When SrFeN2 [P21/c] is calculated with r2SCAN, the average net Bader charge per Sr atom is 1.52 e, the average net Bader charge per Fe atom is 1.27 e and the average net Bader charge per N atom is -1.39 e.
When TlScS2 [P63/mmc] is calculated with HSE06 + spin-orbit coupling, the Seebeck coefficient S of the undoped material at 600 K is 575 μV K⁻¹.
We ran r²SCAN + spin-orbit coupling on VRuGe [P-3m1] and found that its orbital magnetic moment of ruthenium with spins along [120] is 0.013 Bohr magnetons.
When a Cd-on-Ag substitution in Ag2Mo2O7 [P-1] (Wyckoff position 2i (0.23, 0.73, 0.54), chemical potentials set by the decomposition products) is calculated with r²SCAN with HSE06 band edges (remark: further charges may be stable), the defect formation energy E^f for a mid-gap Fermi level is 0.57 eV.
When K2HgZn2Se4 [C2/m] is calculated with r²SCAN+rVV10, the magnitude of e²qQ/h at the Hg site is 409 MHz and the highest Hg NQR frequency is 205 MHz.
When α-cristobalite-type SiO2(001) covered by In(101) is calculated with r²SCAN+rVV10 (remark: this method failed a lab check: a work of adhesion's change between two substrates), the work of interfacial separation per unit area is 0.17 J/m2, the work of adhesion W_ad (at most 2γ_metal) is 0.17 J/m2 and the angle of contact is 132 °. As measured, In on SiO2 has a work of adhesion of 0.208 J/m² (429 K, liquid metal, in ultrahigh vacuum, sessile drop).
When amorphous Sr0.8Hf0.2O1.2 on 4H-SiC is calculated with r²SCAN with hybrid band edges (remark: a learned potential made the glass; this method failed a lab check: barrier for electrons), the conduction-band offset ΔE_c (insulator relative to the semiconductor) is -0.136 eV.
When iridium-193 Mössbauer spectra of Nb2Ru5Ir [Pbam] is calculated with r2SCAN, the quadrupole splitting ΔE_Q of Ir is -0.69 mm/s, the electric field gradient V_zz at Ir is -4.41 ×10²¹ V/m² and the asymmetry parameter η of the Ir EFG tensor is 0.32.